First-principles data

1. orthorhombic WPtNi [No. 44], (010) surface plane, 5.6 Å thin film: PBE workfunction 4.79 eV
2. HfZrV2Te8 [P2/m]: LDA (remark: doubtful: it includes the strain energy of another functional's geometry) formation energy -0.54 eV atom⁻¹
3. monoclinic BaAu2PbO4 [No. 12]: SevenNet-l3i5 (machine-learned potential) average volume per atom 20.1 Å³ per atom
4. AgSn2 [I4/mmm], (110) surface, 9.1 Å film: PBEsol specific surface energy 0.58 J/m2
5. Au4N3Cl3 [C2]: PBE+D3(BJ) (remark: doubtful: the gap is so narrow that the bands may be crossed or inverted) calculated band gap 0.03 eV
6. orthorhombic Ti2SnGeO8 [No. 71]: PBEsol volumetric mass density 5.417 g/cm³, average nearest-neighbor distance 1.928 Å, unit-cell parameter a 5.975 Å, unit-cell parameter b 6.506 Å, unit-cell edge length c 6.546 Å, mean bond length at the Sn site for 6-fold coordination 2.047 Å
7. GeSiO4 [P21/c], (001) surface, 9.4 Å film: PBEsol+D3 conduction band minimum below the vacuum level 4.60 eV
8. orthorhombic Ga2AlSb3 [No. 44], (010) surface plane, 6.5 Å thin film: PBEsol average nearest-neighbor distance 2.649 Å, vertical distance between the film's topmost and bottommost nuclei 4.870 Å, min. internuclear distance 2.639 Å
9. monoclinic Si4CGe3 [No. 8], (010) surface plane, 7.3 Å thin film: PET-MAD-S 1.6 (machine-learned potential) specific surface energy 1.08 J/m2
10. trigonal Mg3Zn3TeSe5 [No. 157]: AM05 average volume per atom 25.6 Å³ per atom
11. orthorhombic Sc3RuC4 [No. 71], (100) surface plane, 6.6 Å thin film: PBEsol DOS within ~0.2 eV of E_F 0.697 states/eV per atom
12. CrB-type vanadium monoboride, (001) surface plane, 5.9 Å thin film: LDA (remark: doubtful: it includes the strain energy of another functional's geometry) specific surface energy 4.42 J/m2
13. monoclinic molybdenum tetraphosphide [No. 15]: PBEsol min. internuclear distance 2.199 Å
14. Mg3Zn2S5 [I4/mmm], Ag substituting for Mg (site 2 of 2), 16.7% Ag: r2SCAN unit-cell parameter a 3.638 Å, unit-cell edge length c 25.91 Å, average distance from the dopant site to its 6 nearest neighbors 2.612 Å, change in average atomic volume 0.438 %
15. cubic NaLiBa2H6 [No. 225], sodium-site cadmium, site fraction 1/4: PBE energy of substitution 1.49 eV
16. trigonal CaCdZnSb2 [No. 156]: PBEsol unit-cell parameter a 4.534 Å, unit-cell edge length c 7.443 Å, volumetric mass density 5.782 g/cm³, average nearest-neighbor distance 2.857 Å, min. internuclear distance 2.765 Å
17. Zn4SnSiO8 [F-43m]: PBEsol K_0 176 GPa
18. monoclinic tungsten diarsenide [No. 12]: PBEsol DOS within ~0.2 eV of E_F 0.390 states/eV per atom
19. rhombohedral AlGa3H12 [No. 166]: r2SCAN formation energy 0.19 eV atom⁻¹
20. NiAl [Cmmm], Mn substituting for Ni, under +1.6% of biaxial strain in the (110) plane, 25% Mn: LDA DOS within ~0.4 eV of E_F 0.385 states/eV per atom
21. cubic gold diantimonide [No. 205], antimony-site tin, x_Sn = 12.5%: PBE DOS within ~0.4 eV of E_F 0.429 states/eV per atom
22. monoclinic Hf2GeSiO8 [No. 5]: PBE0@PBE calculated largest eigenvalue gap in the neighborhood of the Fermi level 7.372 eV, calculated E_LUMO − E_HOMO 7.372 eV
23. trigonal GeSi5 [No. 156]: PBEsol unit-cell parameter a 3.875 Å, unit-cell edge length c 9.481 Å, volumetric mass density 2.869 g/cm³, average nearest-neighbor distance 2.361 Å, minimum interatomic distance excluding H atoms 2.350 Å
24. orthorhombic GdYGe2 [No. 38]: PET-OMat-S (machine-learned potential) Voigt–Reuss–Hill shear modulus 46.93 GPa, Young's modulus (Voigt–Reuss–Hill average) 114.4 GPa, Poisson's ratio (Voigt–Reuss–Hill average) 0.219, polycrystalline P-wave velocity 4.338 km s⁻¹, v_t (polycrystal) 2.603 km s⁻¹, θ_D^el 299.5 K